Task: estimate the r2SCAN result for hexagonal CaAl9ZrO15(BO3) (#176) (remark: without LO-TO splitting).
Answer: highest zone-center phonon 1335 cm-1

Task: estimate the r2SCAN result for shirokshinite (KNaMg2Si4O10F2) (remark: without LO-TO splitting).
Answer: highest zone-center phonon 1148 cm-1

Q: What does r2SCAN give for trigonal Na14Cd2O9 (#147) (remark: without LO-TO splitting)?
A: The highest zone-center phonon is 492 cm-1.

Q: What does r2SCAN give for orthorhombic Ba2ReO5 (#62) (remark: without LO-TO splitting)?
A: The highest zone-center phonon is 799 cm-1.